Computed values

B adsorbed on Cu(100), 1.7 boron atoms per square nanometre, energetically most favourable site by rev-vdW-DF2 => lowest of three vibrational eigenfrequencies with only the B atom free to move 286 cm-1, B vibrational frequency (second highest of three modes, frozen lattice) 599 cm-1, vibrational wavenumber of B in the frozen host (highest of its three modes) 603 cm-1
transition state for diffusion of B into the stepped Ru(10-15) surface, boron coverage 1.0 nm⁻², connecting the most favorable sites on the surface and at most 2.15 Å beneath it by rev-vdW-DF2 (remark: the highest saddle may be that of a move along the surface; the saddle leads to a state with a displaced host atom) => lower of the two B vibrational frequencies perpendicular to the path (host atoms fixed) 278 cm-1, B vibrational frequency (higher of two transverse modes, frozen lattice) 682 cm-1